Compound & System & Method & Nearest-neighbour distance from adsorbate Ir to surface Ir [Å] & Minimum adsorbate–surface N–Ir distance [Å] & Minimum adsorbate–surface C–Ir distance [Å] & Longest intra-adsorbate Ir-N bond length [Å] & Longest intra-adsorbate C-N bond length [Å] & Intra-adsorbate C–C bond length [Å] \\
\hline
Ir(Me-amd)(CO)2 adsorbed on Ir(111) precovered with 1.9 Me-amd per nm² & 1.61 nm² cell, Me-amd: N,N'-dimethylacetamidinate & rev-vdW-DF2 & 2.59 & 2.04 & 2.02 & 2.31 & 1.49 & 1.52 \\